amorphous InGaZnO4 of low density (5.53 g/cm³), O atom (bonded to 1 In, 1 Ga and 2 Zn at 1.82 to 2.47 Å), defect-free, quenched sample 1 by LAK on r2SCAN geometries (remark: such values missed their lab check; a learned potential made the glass; the sign means little, as η is near 1) -> ¹⁷O quadrupolar coupling constant C_Q -2.45 MHz